SiO2 on Si(110), Si atom (bonded to 3 Si at 2.35 to 2.39 Å and 1 As at 2.45 Å; bonded to the added As; 0.9 Å into the Si from the interface) at a Si dangling bond (backed by two O and one Si) with As in place of the Si (charge 0; 1.5 Å into the amorphous SiO2 from the interface) in a stack | HSE06 ΔSCF (remark: atoms' shifts narrowly missed their lab check; one small model of the interface; the frozen core made Si's shifts 12% too large in test molecules) | Si 2p CLS vs. the average BE inside defect-free Si: -0.07 eV
SiO2 on (11-20) 4H-SiC, Si atom (bonded to 2 O at 1.62 Å and 2 C at 1.78 to 1.91 Å; 2.6 Å from the defect's centre; 0.2 Å into the amorphous SiO2 from the interface) at Si on C's site (charge 0; 2.0 Å into the 4H-SiC from the interface) in a stack | PBEsol ΔSCF on HSE06 geometries (remark: atoms' shifts narrowly missed their lab check; one small model of the interface; the frozen core made Si's shifts 12% too large in test molecules) | ΔE_B(Si 2p) relative to the same atom in the defect-free system: 0.13 eV | initial-state term of ΔE_B(Si 2p) relative to the same atom in the defect-free model: -0.09 eV | final-state (screening) contribution to the Si 2p binding energy shift relative to the same atom in the defect-free structure: 0.22 eV
SiO2 on strained Si0.75Ge0.25(001) lattice-matched in plane to Si, Si atom (bonded to 3 Si at 2.38 to 2.41 Å; 0.0 Å from the defect's centre; 0.5 Å into the Si0.75Ge0.25 from the interface) at a Si dangling bond (backed by three Si) (charge -1; 0.5 Å into the Si0.75Ge0.25 from the interface) in a stack | r2SCAN ΔSCF on HSE06 geometries (remark: atoms' shifts narrowly missed their lab check; one small model of the interface; the alloy is an ordered stand-in; the frozen core made Si's shifts 12% too large in test molecules) | Si 2p core-level shift relative to the mean binding energy inside defect-free Si0.75Ge0.25: -1.36 eV
amorphous ZrO2 on an amorphous SiO2 substrate, Si atom (bonded to 3 O at 1.63 to 1.68 Å and 1 Si at 2.58 Å; 1.4 Å from the defect's centre; 2.0 Å into the amorphous SiO2 from the interface) at an O vacancy (charge 0; 3.1 Å into the amorphous SiO2 from the interface) in a stack | HSE06 ΔSCF (remark: atoms' shifts narrowly missed their lab check; one small model of the interface; the frozen core made Si's shifts 12% too large in test molecules) | silicon 2p binding energy minus its average over the interior of the amorphous SiO2 lacking the defect: -0.43 eV
model 2 of an amorphous SiO2 film on amorphous InGaZnO4, Si atom (bonded to 4 O at 1.58 to 1.72 Å; 2.9 Å from the defect's centre; 1.3 Å into the amorphous SiO2 from the interface) at an O vacancy (charge +2; 2.9 Å into the amorphous SiO2 from the interface) in a stack | r2SCAN ΔSCF on HSE06 geometries (remark: atoms' shifts narrowly missed their lab check; one small model of the interface; includes a wider rearrangement of the stack; atoms move off their sites; the frozen core made Si's shifts 12% too large in test molecules; not converged with the cell's size) | ΔE_B(Si 2p) relative to the same atom in the defect-free system: 1.03 eV
amorphous Al2O3 on an amorphous SiO2 substrate, Si atom (bonded to 1 H at 1.48 Å and 4 O at 1.70 to 1.78 Å; bonded to the added H; 4.1 Å into the amorphous SiO2 from the interface) at interstitial H (charge -1; 4.5 Å into the amorphous SiO2 from the interface) in a stack | HSE06 ΔSCF (remark: atoms' shifts narrowly missed their lab check; one small model of the interface; the frozen core made Si's shifts 12% too large in test molecules) | silicon 2p binding energy minus its average over the interior of the amorphous SiO2 lacking the defect: -2.45 eV
amorphous HfO2 on an amorphous SiO2 substrate, Si atom (bonded to 3 O at 1.59 to 1.61 Å and 1 F at 1.63 Å; bonded to the added F; 1.3 Å into the amorphous SiO2 from the interface) at an O vacancy with added 2 F (charge 0; 0.5 Å into the amorphous HfO2 from the interface) in a stack | HSE06 ΔSCF (remark: atoms' shifts narrowly missed their lab check; one small model of the interface; includes a wider rearrangement of the stack; the frozen core made Si's shifts 12% too large in test molecules) | silicon 2p binding energy minus its average over the interior of the amorphous SiO2 lacking the defect: 0.93 eV
Si3N4/Si(001) stack, Si atom (bonded to 1 N at 1.82 Å and 2 Si at 2.36 to 2.45 Å; 3.2 Å from the defect's centre; 1.0 Å into the Si from the interface) at an N vacancy with added H (charge 0; 0.3 Å into the amorphous Si3N4 from the interface) in a stack | HSE06 ΔSCF (remark: atoms' shifts narrowly missed their lab check; one small model of the interface; atoms move off their sites; the frozen core made Si's shifts 12% too large in test molecules) | Si 2p CLS vs. the average BE inside defect-free Si: 0.91 eV
4H-SiC, Ti in an interstitial position (Ti_i), 4H polytype, charge +4, atom: Si with 4 C at 1.77 to 2.10 Å and 1 Ti at 2.34 Å, 2.3 Å from the defect | HSE06 ΔSCF on r2SCAN geometries (remark: such values missed their lab check; the frozen core may make Si's shifts 10 to 20% too large) | ΔE_B(Si 2p) relative to the same site in the perfect lattice: 2.38 eV | ΔE_B(Si 2p) relative to the perfect-crystal Si site average: 2.40 eV
HfO2/Si(001) stack, Si atom (bonded to 1 O at 1.62 Å, 1 N at 1.84 Å and 2 Si at 2.41 to 2.44 Å; bonded to the added N; 0.8 Å into the Si from the interface) at a Si dangling bond (backed by three Si) with N in place of the Si (charge 0; 1.2 Å into the Si from the interface) in a stack | PBEsol ΔSCF on HSE06 geometries (remark: atoms' shifts narrowly missed their lab check; one small model of the interface; the frozen core made Si's shifts 12% too large in test molecules) | ΔE_B(Si 2p) relative to the same atom in the defect-free system: 0.57 eV | initial-state term of ΔE_B(Si 2p) relative to the same atom in the defect-free model: 0.46 eV | final-state (screening) contribution to the Si 2p binding energy shift relative to the same atom in the defect-free structure: 0.11 eV
HfO2/SiO2 gate stack on Si(001), Si atom (bonded to 1 H at 1.49 Å, 2 O at 1.63 Å and 1 Si at 2.44 Å; bonded to the added H; 0.5 Å into the amorphous SiO2 from the Si/SiO2 interface at the channel's upper face) at interstitial H (charge 0; spin moment 1 μB; 1.4 Å into the amorphous SiO2 from the Si/SiO2 interface at the channel's upper face) in a stack | r2SCAN ΔSCF on HSE06 geometries (remark: atoms' shifts narrowly missed their lab check; one small model of the interface; the mean of any spin-split line; the frozen core made Si's shifts 12% too large in test molecules; includes this model's interface dipole) | Si 2p CLS vs. the average BE inside defect-free Si: 2.20 eV